Q: What does DFT-PBE give for fct iron platinum (at 10 GPa)?
A: The volumetric strain is -4.312 %.

Q: What does optB86b-vdW+U give for VSe [Cmcm] (+2.25% shear strain between [010] and [001])?
A: The magnetic moment is 0.00 Bohr magnetons per atom.

Q: What does rev-vdW-DF2 give for ordered W0.5Mo0.5Te2 [P-6m2, No. 187]?
A: The ΔE relative to the P-3m1 configuration is -0.007 meV atom⁻¹.

Task: estimate the HSEsol result for ordered Hf0.5Ti0.5O2 [I41/a, No. 88].
Answer: theoretical E_gap 4.88 eV
In the lab, Hf0.5Ti0.5O2 (orthorhombic, Pbcn) shows an optical gap of 3.42 eV (nanostructure, nanocrystalline sputtered film, allowed indirect transition, optical transmission).

Task: estimate the LDA (VWN) result for C6HfNbTi4 [P3m1, No. 156].
Answer: electronic DOS in a window of about ±0.4 eV centered on the Fermi energy 0.214 states/eV per atom

Task: estimate the DFT-PBEsol result for InNaO [P-42m, No. 111] (on the lattice of InAgO).
Answer: average nearest-neighbor distance 2.128 angstrom and mean distance between the sodium site and the 2 closest atoms 2.091 angstrom

Q: What does DFT-r2SCAN give for VW3MoC4N [Cm] (+0.75% uniaxial strain along [100])?
A: The V/N is 10.2 Å3/atom.

Task: estimate the DFT (LDA) result for an ultrathin sheet of cadmium fluoride.
Answer: ionization potential 8.84 eV

Task: estimate the PBE+U result for CrIr2O6 [P42/mnm, No. 136].
Answer: highest spin magnetic moment among all atomic sites 2.860 μ_B

Task: estimate the DFT-PBEsol result for Sr2HfZrO6 [P4/mmm] (at 20 GPa).
Answer: V/N 12.7 Å3/atom

Q: What does DFT (LDA) give for Al2As4Ga4PSb [C2, No. 5] (+2% biaxial strain in the (001) plane, other dimensions held) (remark: doubtful: the gap is so narrow that the bands may be inverted)?
A: The hole effective mass mh* harmonically averaged over directions is 0.062 m0.

Task: estimate the DFT-HSE06 result for HfSiC2 [P63mc] (+0.8% biaxial strain in the (0001) plane).
Answer: theoretical E_gap 1.94 eV

Task: estimate the DFT-r2SCAN result for CoMo2S4 [C2/m, No. 12] (+1.5% biaxial strain in the (001) plane).
Answer: electronic DOS in a window of about ±0.2 eV centered on the Fermi energy 0.464 states/eV per atom

Task: estimate the revPBE+D3 result for ε-indium monoselenide.
Answer: V/N 30.1 Å3/atom

Task: estimate the DFT (LDA) result for GeMg2O4Pb [Cm, No. 8] (remark: doubtful: the cell isn't fully relaxed).
Answer: conduction-band effective mass 0.42 m0

Task: estimate the DFT-PBEsol result for Al2As6B3Ga [P3m1, No. 156].
Answer: modulus of rigidity (Hill average) 56.94 GPa, Hill-averaged Young's modulus 141.3 GPa, elastic tensor component C11 163.4 GPa, elastic tensor component C12 47.85 GPa, elastic tensor component C13 39.88 GPa and elastic tensor component C33 243.9 GPa